## Sn3Ge4 (space group P-1), thallium incorporated on the tin sublattice (Tl_{Sn}) (site 3 of 3), 1 in every 12 substituted
HSE results
remark: doubtful: it includes the strain energy of another functional's geometry
substitution energy: 0.9 eV

## C54 TiSi2 (space group Fddd), W substituting for Si, 1 in 24
HSE results
substitution energy: 2.2 eV

## ordered CdS0.75Se0.25 (space group R3m), mercury incorporated on the cadmium sublattice (Hg_{Cd}) (site 1 of 8), 1 in every 24 substituted
PET-MAD-S 1.6 (machine-learned potential) results
substitution energy: 1.2 eV

## Y4Rh (space group I-42d), cobalt incorporated on the rhodium sublattice (Co_{Rh}), 1 in every 6 substituted
r²SCAN results
remark: doubtful
substitution energy: 1.8 eV

## Sr2Rh4BiSb3 (space group C222), tin incorporated on the antimony sublattice (Sn_{Sb}) (5-fold site), 1 in every 9 substituted
r²SCAN results
substitution energy: 0.3 eV

## MoWO6 (space group P4mm), Nb substituting for W, 1 in 4
r²SCAN results
remark: doubtful
substitution energy: -0.1 eV

## K2LiGaAs2 (space group Cmce), Zn substituting for Ga, 1 in 4
LDA results
remark: doubtful: it includes the strain energy of another functional's geometry
substitution energy: 0.9 eV

## ScAl2N3 (space group Cm), magnesium incorporated on the scandium sublattice (Mg_{Sc}) (site 2 of 2), 1 in every 6 substituted
SCAN+rVV10 results
remark: doubtful: it includes the strain energy of another functional's geometry
substitution energy: 3.6 eV